Computed values

MgSeO3·2H2O [P21/c, No. 14] | DFT-r2SCAN | rms displacement at 298 K (Se, a) 0.082 Å | rms displacement at 298 K (Se, b) 0.088 Å | rms displacement at 298 K (Se, c) 0.084 Å | rms displacement at 298 K (O, a) 0.105 Å | rms displacement at 298 K (O, b) 0.110 Å | rms displacement at 298 K (O, c) 0.113 Å
K2NaInP2 [Ibam] | r2SCAN+rVV10 | rms displacement at 298 K (In, a) 0.104 Å | rms displacement at 298 K (In, b) 0.113 Å | rms displacement at 298 K (In, c) 0.096 Å | rms displacement at 298 K (P, a) 0.110 Å | rms displacement at 298 K (P, b) 0.117 Å | rms displacement at 298 K (P, c) 0.107 Å
SrTiF6·2H2O [P21/c, No. 14] | DFT-r2SCAN | rms displacement at 298 K (O, a) 0.139 Å | rms displacement at 298 K (O, b) 0.150 Å | rms displacement at 298 K (O, c) 0.157 Å | rms displacement at 298 K (H, a) 0.218 Å | rms displacement at 298 K (H, b) 0.221 Å | rms displacement at 298 K (H, c) 0.225 Å
beta-NaAlO2 | DFT-r2SCAN | rms displacement at 298 K (Na, a) 0.112 Å | rms displacement at 298 K (Na, b) 0.098 Å | rms displacement at 298 K (Na, c) 0.116 Å | rms displacement at 298 K (Al, a) 0.072 Å | rms displacement at 298 K (Al, b) 0.069 Å | rms displacement at 298 K (Al, c) 0.072 Å
FeSbTe [P21/c, No. 14] | DFT-r2SCAN | rms displacement at 298 K (Te, a) 0.071 Å | rms displacement at 298 K (Te, b) 0.066 Å | rms displacement at 298 K (Te, c) 0.071 Å
ramsdellite MnO2 [Pnma] | r2SCAN+U | rms displacement at 298 K (Mn, a) 0.051 Å | rms displacement at 298 K (Mn, b) 0.048 Å | rms displacement at 298 K (Mn, c) 0.061 Å | rms displacement at 298 K (O, a) 0.067 Å | rms displacement at 298 K (O, b) 0.060 Å | rms displacement at 298 K (O, c) 0.072 Å
CoMn4O8 [C2/m, No. 12] | r2SCAN+U | rms displacement at 298 K (O, a) 0.071 Å | rms displacement at 298 K (O, b) 0.069 Å | rms displacement at 298 K (O, c) 0.078 Å
CrPS4 [C2/m] | r2SCAN+rVV10 | rms displacement at 298 K (S, a) 0.094 Å | rms displacement at 298 K (S, b) 0.102 Å | rms displacement at 298 K (S, c) 0.113 Å
CuAlP2S6 [R3, No. 146] | r2SCAN+rVV10 | rms displacement at 298 K (Cu, c) 0.206 Å | rms displacement at 298 K (Cu, perpendicular to c) 0.096 Å | rms displacement at 298 K (Al, c) 0.136 Å | rms displacement at 298 K (Al, perpendicular to c) 0.094 Å | rms displacement at 298 K (P, c) 0.126 Å | rms displacement at 298 K (P, perpendicular to c) 0.081 Å
BaCaMgSbAs [Cmc21] | r2SCAN+rVV10 | rms displacement at 298 K (Mg, a) 0.096 Å | rms displacement at 298 K (Mg, b) 0.106 Å | rms displacement at 298 K (Mg, c) 0.119 Å | rms displacement at 298 K (Sb, a) 0.091 Å | rms displacement at 298 K (Sb, b) 0.096 Å | rms displacement at 298 K (Sb, c) 0.108 Å
CoPtRuO6 [P-31c, No. 163] | r2SCAN+U | rms displacement at 298 K (Co, c) 0.078 Å | rms displacement at 298 K (Co, perpendicular to c) 0.067 Å | rms displacement at 298 K (Pt, c) 0.062 Å | rms displacement at 298 K (Pt, perpendicular to c) 0.055 Å | rms displacement at 298 K (Ru, c) 0.065 Å | rms displacement at 298 K (Ru, perpendicular to c) 0.060 Å
DyIrSi [Pnma, No. 62] | DFT-r2SCAN | rms displacement at 298 K (Dy, a) 0.070 Å | rms displacement at 298 K (Dy, b) 0.071 Å | rms displacement at 298 K (Dy, c) 0.069 Å | rms displacement at 298 K (Ir, a) 0.066 Å | rms displacement at 298 K (Ir, b) 0.065 Å | rms displacement at 298 K (Ir, c) 0.069 Å
Mg2ScCr3Se8 [R-3m, No. 166] | DFT-r2SCAN | rms displacement at 298 K (Se, c) 0.094 Å | rms displacement at 298 K (Se, perpendicular to c) 0.092 Å
La2ZnRuO6 [R-3, No. 148] | DFT-r2SCAN | rms displacement at 298 K (La, c) 0.088 Å | rms displacement at 298 K (La, perpendicular to c) 0.080 Å | rms displacement at 298 K (Zn, c) 0.074 Å | rms displacement at 298 K (Zn, perpendicular to c) 0.074 Å | rms displacement at 298 K (Ru, c) 0.060 Å | rms displacement at 298 K (Ru, perpendicular to c) 0.060 Å
CaLa2PtO6 [P21/c, No. 14] | DFT-r2SCAN | rms displacement at 298 K (Ca, a) 0.073 Å | rms displacement at 298 K (Ca, b) 0.071 Å | rms displacement at 298 K (Ca, c) 0.075 Å | rms displacement at 298 K (La, a) 0.079 Å | rms displacement at 298 K (La, b) 0.074 Å | rms displacement at 298 K (La, c) 0.080 Å
Zn2InCr3S8 [R-3m] | DFT-r2SCAN | rms displacement at 298 K (S, c) 0.081 Å | rms displacement at 298 K (S, perpendicular to c) 0.079 Å
BaTiOF4 [Pbcm, No. 57] | DFT-r2SCAN | rms displacement at 298 K (O, a) 0.106 Å | rms displacement at 298 K (O, b) 0.106 Å | rms displacement at 298 K (O, c) 0.090 Å | rms displacement at 298 K (F, a) 0.133 Å | rms displacement at 298 K (F, b) 0.113 Å | rms displacement at 298 K (F, c) 0.127 Å
KZnSb [P63/mmc] | r2SCAN+rVV10 | rms displacement at 298 K (K, c) 0.137 Å | rms displacement at 298 K (K, perpendicular to c) 0.148 Å | rms displacement at 298 K (Zn, c) 0.145 Å | rms displacement at 298 K (Zn, perpendicular to c) 0.104 Å | rms displacement at 298 K (Sb, c) 0.158 Å | rms displacement at 298 K (Sb, perpendicular to c) 0.093 Å
Er3NiGaS7 [P63, No. 173] | DFT-r2SCAN | rms displacement at 298 K (S, c) 0.086 Å | rms displacement at 298 K (S, perpendicular to c) 0.088 Å
MnHfSnO6 [P42nm, No. 102] | r2SCAN+U | rms displacement at 298 K (Mn, c) 0.049 Å | rms displacement at 298 K (Mn, perpendicular to c) 0.054 Å | rms displacement at 298 K (Hf, c) 0.052 Å | rms displacement at 298 K (Hf, perpendicular to c) 0.062 Å | rms displacement at 298 K (Sn, c) 0.049 Å | rms displacement at 298 K (Sn, perpendicular to c) 0.057 Å
SnCl2·2H2O [P21/c, No. 14] | r2SCAN+rVV10 | rms displacement at 298 K (H, a) 0.208 Å | rms displacement at 298 K (H, b) 0.194 Å | rms displacement at 298 K (H, c) 0.210 Å | rms displacement at 298 K (Cl, a) 0.174 Å | rms displacement at 298 K (Cl, b) 0.157 Å | rms displacement at 298 K (Cl, c) 0.157 Å
NdFe3(BO3)4 [R32, No. 155] | r2SCAN+U | rms displacement at 298 K (O, c) 0.105 Å | rms displacement at 298 K (O, perpendicular to c) 0.086 Å
Cs2Mo3O10 [C2/c] | DFT-r2SCAN | rms displacement at 298 K (Cs, a) 0.173 Å | rms displacement at 298 K (Cs, b) 0.193 Å | rms displacement at 298 K (Cs, c) 0.154 Å | rms displacement at 298 K (Mo, a) 0.129 Å | rms displacement at 298 K (Mo, b) 0.164 Å | rms displacement at 298 K (Mo, c) 0.125 Å
SrCuSbOSe2 [P21/m, No. 11] | DFT-r2SCAN | rms displacement at 298 K (Se, a) 0.101 Å | rms displacement at 298 K (Se, b) 0.097 Å | rms displacement at 298 K (Se, c) 0.109 Å
Ba4SeS3 [Cmmm] | r2SCAN+rVV10 | rms displacement at 298 K (S, a) 0.107 Å | rms displacement at 298 K (S, b) 0.106 Å | rms displacement at 298 K (S, c) 0.106 Å
CdSO4·H2O [P21/c, No. 14] | DFT-r2SCAN | rms displacement at 298 K (S, a) 0.087 Å | rms displacement at 298 K (S, b) 0.092 Å | rms displacement at 298 K (S, c) 0.112 Å | rms displacement at 298 K (O, a) 0.112 Å | rms displacement at 298 K (O, b) 0.124 Å | rms displacement at 298 K (O, c) 0.139 Å
SrAg6O4 [Pnna] | DFT-r2SCAN | rms displacement at 298 K (Ag, a) 0.142 Å | rms displacement at 298 K (Ag, b) 0.138 Å | rms displacement at 298 K (Ag, c) 0.135 Å | rms displacement at 298 K (Sr, a) 0.104 Å | rms displacement at 298 K (Sr, b) 0.101 Å | rms displacement at 298 K (Sr, c) 0.112 Å
Cu2MgO3 [Pmmn, No. 59] | DFT-r2SCAN | rms displacement at 298 K (O, a) 0.068 Å | rms displacement at 298 K (O, b) 0.076 Å | rms displacement at 298 K (O, c) 0.085 Å
Rb2Th2S5 [Cmce] | r2SCAN+rVV10 | rms displacement at 298 K (Rb, a) 0.108 Å | rms displacement at 298 K (Rb, b) 0.143 Å | rms displacement at 298 K (Rb, c) 0.142 Å | rms displacement at 298 K (Th, a) 0.099 Å | rms displacement at 298 K (Th, b) 0.083 Å | rms displacement at 298 K (Th, c) 0.082 Å
VRhAs [Pnma, No. 62] | DFT-r2SCAN | rms displacement at 298 K (V, a) 0.072 Å | rms displacement at 298 K (V, b) 0.073 Å | rms displacement at 298 K (V, c) 0.071 Å | rms displacement at 298 K (Rh, a) 0.063 Å | rms displacement at 298 K (Rh, b) 0.062 Å | rms displacement at 298 K (Rh, c) 0.064 Å
Ba2MoO5 [Pna21] | DFT-r2SCAN | rms displacement at 298 K (O, a) 0.112 Å | rms displacement at 298 K (O, b) 0.103 Å | rms displacement at 298 K (O, c) 0.106 Å
BaAgSF [P4/nmm, No. 129] | DFT-r2SCAN | rms displacement at 298 K (Ag, c) 0.140 Å | rms displacement at 298 K (Ag, perpendicular to c) 0.154 Å | rms displacement at 298 K (Ba, c) 0.101 Å | rms displacement at 298 K (Ba, perpendicular to c) 0.094 Å | rms displacement at 298 K (S, c) 0.111 Å | rms displacement at 298 K (S, perpendicular to c) 0.103 Å